Calculated properties

Compound	Symmetry	Case	Functional	Remark	Result
Sr2Pt3Sn	R-3m	neutral H interstitial, 24-atom cell	GGA-PBEsol	-	average DOS within approximately ±0.4 eV of the Fermi level 0.432 states/eV per atom
orthorhombic Ti2Si3	No. 69	Zr on the Ti site (ZrTi) (11-fold site), on 1 of 12 sublattice sites	r²SCAN	-	average DOS within approximately ±0.4 eV of the Fermi level 0.320 states/eV per atom
cubic Ti3Zn3N	No. 227	Cu on the Zn site (CuZn) (12-fold site), on 1 of 12 sublattice sites	r²SCAN	-	average DOS within approximately ±0.4 eV of the Fermi level 0.694 states/eV per atom
ZrTi3N4	Cmmm	-	WC	-	average DOS within approximately ±0.4 eV of the Fermi level 0.423 states/eV per atom
trigonal Ta2VMoC2	No. 156	-	r2SCAN+rVV10	-	average DOS within approximately ±0.4 eV of the Fermi level 0.406 states/eV per atom
tetragonal WMo3N2	No. 115	neutral N monovacancy (VN) (next to 2 Mo and 4 W), 24-atom host supercell	HSE06	-	average DOS within approximately ±0.4 eV of the Fermi level 0.463 states/eV per atom
tetragonal Ca2SrFeO6	No. 87	-	MS-PBEl	doubtful	average DOS within approximately ±0.4 eV of the Fermi level 0.130 states/eV per atom; spin polarisation of the electronic states near the Fermi level -99.66 %
rhombohedral ScRh4Ga3	No. 166	neutral Ga monovacancy (VGa) (14-fold site), 32-atom host supercell	r²SCAN	-	average DOS within approximately ±0.4 eV of the Fermi level 0.226 states/eV per atom
trigonal WTi2SiC4	No. 156	-	HSE06	-	average DOS within approximately ±0.4 eV of the Fermi level 0.252 states/eV per atom
monoclinic TaWO4	No. 8	neutral W monovacancy (VW), 36-atom host supercell	HSE12s	-	average DOS within approximately ±0.4 eV of the Fermi level 0.171 states/eV per atom
rhombohedral V2NbTa2C5	No. 166	Ge on the C site (Ge_C) (next to 3 Nb and 3 V), on 1 of 20 sublattice sites	OFR2	doubtful: the cells may differ in a second way, such as a distortion that only some of them made, so their differences needn't come from the stated change	average DOS within approximately ±0.4 eV of the Fermi level 0.371 states/eV per atom
trigonal Hf3S4Te2	No. 164	neutral Te monovacancy (VTe), 36-atom host supercell	r2SCAN+D3(BJ)	-	average DOS within approximately ±0.4 eV of the Fermi level 0.257 states/eV per atom
orthorhombic MnCoB2	No. 26	-	AM05	-	average DOS within approximately ±0.4 eV of the Fermi level 0.750 states/eV per atom; spin polarisation of the electronic states near the Fermi level -27.14 %; highest spin magnetic moment among all atomic sites 1.488 Bohr magnetons
trigonal TaSn3SSe7	No. 156	-	r2SCAN+D3(BJ)-ATM	-	average DOS within approximately ±0.4 eV of the Fermi level 0.196 states/eV per atom
cubic BaMoO3	-	-	PBEsol+U	-	average DOS within approximately ±0.4 eV of the Fermi level 0.398 states/eV per atom
FeCoAl2	P4/mmm	Hg substituting for Al, under +2.25% of biaxial strain in the (001) plane, 25% Hg	TM	-	average DOS within approximately ±0.4 eV of the Fermi level 0.660 states/eV per atom; spin polarisation of the electronic states near the Fermi level -32.95 %; net spin magnetisation per cell 4.058 Bohr magnetons; highest spin magnetic moment among all atomic sites 2.208 Bohr magnetons